DFT results

[the study of a defect (r2SCAN+rVV10, against HSE06's band edges)] rhombohedral WSi2N4 (#166), C(N) defect: defect's formation energy in mid-gap, under the growth that favours it = 1.19 eV
[the study of a defect (r2SCAN, against HSE06's band edges)] trigonal NiHf3S6 (#157), Sc(Hf) defect: defect's formation energy in mid-gap, under the growth that favours it = 0.40 eV
[the study of a defect (r2SCAN, against HSE06's band edges)] monoclinic NaGa3O5 (#12), H(i) defect: defect's formation energy in mid-gap, under the growth that favours it = 0.78 eV
[the study of a defect (r2SCAN+rVV10, against HSE06's band edges)] monoclinic K3BiO (#12), H(i) defect: defect's formation energy in mid-gap, under the growth that favours it = 1.24 eV
[the study of a defect (r2SCAN, against HSE06's band edges)] wolframite-type gallium orthotantalate, Ne(i) defect: defect's formation energy in mid-gap, under the growth that favours it = 3.83 eV, interstitial's formation energy in mid-gap, from its element = 3.83 eV
[the study of a defect (r2SCAN, against HSE06's band edges)] tetragonal ordered Cd0.25Zn0.75Te (#121), H(i) defect: defect's formation energy in mid-gap, under the growth that favours it = 2.15 eV
[the study of a defect (r2SCAN, against HSE06's band edges)] distorted perovskite strontium hafnium sulfide, H(i) defect: defect's formation energy in mid-gap, under the growth that favours it = 0.88 eV, formation energy of interstitial H⁺ at the valence-band top = -0.28 eV
[the study of a defect (r2SCAN, against HSE06's band edges)] monoclinic Cu2Pa4O11 (#15), N(O) defect: defect's formation energy in mid-gap, under the growth that favours it = 2.99 eV
[the study of a defect (r2SCAN, against HSE06's band edges, with one trapped carrier's self-interaction removed)] monoclinic BiAlSiO5 (#14), Mg(Al) defect: defect's formation energy in mid-gap, under the growth that favours it = -0.12 eV
[the study of a defect (r2SCAN, against HSE06's band edges)] cubic Zn3N2 (trizinc dinitride) (#206), H(i) defect: defect's formation energy in mid-gap, under the growth that favours it = -0.14 eV
[the study of a defect (r2SCAN+rVV10, against HSE06's band edges, with one trapped carrier's self-interaction removed)] monoclinic LiMg2CdAlS5 (#9), Ag(Cd) defect: defect's formation energy in mid-gap, under the growth that favours it = -0.07 eV
[the study of a defect (r2SCAN, against HSE06's band edges, with one trapped carrier's self-interaction removed)] cubic La2MgS4 (#227), Ca(La) defect: defect's formation energy in mid-gap, under the growth that favours it = 0.64 eV
[the study of a defect (r2SCAN, against HSE06's band edges)] ZnBeTe2 (Pmn21), interstitial H: defect's formation energy in mid-gap, under the growth that favours it = 1.26 eV
[the study of a defect (r2SCAN+rVV10, against HSE06's band edges, with one trapped carrier's self-interaction removed)] KPrSe2 (R-3m), As on Se's site: defect's formation energy in mid-gap, under the growth that favours it = 1.03 eV
[the study of a defect (r2SCAN, against HSE06's band edges)] tetragonal Cs2PdSi5S12 (#140), P(S) defect: defect's formation energy in mid-gap, under the growth that favours it = 2.10 eV, peak energy of the acceptor's emission = 1.37 eV, defect's classical barrier to capture = 1.04 eV
[the study of a defect (r2SCAN, against HSE06's band edges, with one trapped carrier's self-interaction removed)] rhombohedral Tl3PbAl7S13 (#161), P(S) defect: defect's formation energy in mid-gap, under the growth that favours it = 0.43 eV
[the study of a defect (r2SCAN+rVV10, against HSE06's band edges)] r-boron nitride, H(i) defect: defect's formation energy in mid-gap, under the growth that favours it = 2.51 eV
[the study of a defect (r2SCAN, against HSE06's band edges, with one trapped carrier's self-interaction removed)] CsSrDySe3 (P21/c), As on Se's site: defect's formation energy in mid-gap, under the growth that favours it = 0.67 eV
[the study of a defect (r2SCAN, against HSE06's band edges)] rhombohedral Ca2Cd2As2Te (#166), H(i) defect: defect's formation energy in mid-gap, under the growth that favours it = 1.72 eV
[the study of a defect (r2SCAN, against HSE06's band edges, with one trapped carrier's self-interaction removed)] Mg2Zn7Sn2TeO16 (C2221), Li on Zn's site: defect's formation energy in mid-gap, under the growth that favours it = 0.91 eV
[the study of a defect (r2SCAN+rVV10, against HSE06's band edges)] orthorhombic CF2 (Teflon) (#62), H(i) defect: defect's formation energy in mid-gap, under the growth that favours it = 2.07 eV, formation energy of interstitial H⁺ at the valence-band top = 0.49 eV
[the study of a defect (r2SCAN+rVV10, against HSE06's band edges)] triclinic AsTeS2 (#1), H(i) defect: defect's formation energy in mid-gap, under the growth that favours it = 1.24 eV
[the study of a defect (r2SCAN+rVV10, against HSE06's band edges, with one trapped carrier's self-interaction removed)] rhombohedral CuSnI3 (#148), H(i) defect: defect's formation energy in mid-gap, under the growth that favours it = 1.23 eV
[the study of a defect (r2SCAN, against HSE06's band edges)] triclinic Cu2SiSe3 (#1), H(i) defect: defect's formation energy in mid-gap, under the growth that favours it = 1.43 eV
[the study of a defect (r2SCAN, against HSE06's band edges)] orthorhombic Rb3TaO4 (#62), H(i) defect: defect's formation energy in mid-gap, under the growth that favours it = 0.30 eV
[the study of a defect (r2SCAN, against HSE06's band edges)] BaHfSi3O9 (P-6c2), interstitial H: defect's formation energy in mid-gap, under the growth that favours it = 1.23 eV
[the study of a defect (r2SCAN, against HSE06's band edges)] CuHgSeBr (Pmma), interstitial H: defect's formation energy in mid-gap, under the growth that favours it = 1.43 eV
[the study of a defect (r2SCAN+rVV10, against HSE06's band edges, with one trapped carrier's self-interaction removed)] orthorhombic ZnBeS2 (#26), P(S) defect: defect's formation energy in mid-gap, under the growth that favours it = 0.54 eV
[the study of a defect (r2SCAN, against HSE06's band edges)] calcium ferrite-type magnesium aluminium oxide, F(i) defect: defect's formation energy in mid-gap, under the growth that favours it = 3.33 eV, mid-gap cost of interstitial F from its element = 0.00 eV
[the study of a defect (r2SCAN+rVV10, against HSE06's band edges, with one trapped carrier's self-interaction removed)] trigonal CaPbCdF6 (#156), La(Ca) defect: defect's formation energy in mid-gap, under the growth that favours it = -0.57 eV
[the study of a defect (r2SCAN, against HSE06's band edges, with one trapped carrier's self-interaction removed)] rhombohedral Zn2TiO4 (dizinc titanate) (#148), H(i) defect: defect's formation energy in mid-gap, under the growth that favours it = 0.38 eV
[the study of a defect (r2SCAN, against HSE06's band edges)] sulvanite-type copper niobium sulfide, Zr(Nb) defect: defect's formation energy in mid-gap, under the growth that favours it = 0.69 eV